Calculated properties

Compound & Method & Density of states within about 0.2 eV of the Fermi level [states/eV per atom] & Mean Fermi velocity [10⁵ m/s] & Shear modulus (Hill average) [GPa] & Young's modulus (Hill average) [GPa] & Elastic constant C11 [GPa] & Elastic constant C12 [GPa] & observed \\
\hline
B1 TaC & GGA-PBEsol & 0.309 & 9.763 & 227.1 & 558.9 & 771.2 & 132.5 & shear modulus = 221 GPa, Young's modulus = 560 GPa, C11 = 550 GPa (B1, single crystal, neutron data), C12 = 150 GPa (B1, single crystal, neutron data) \\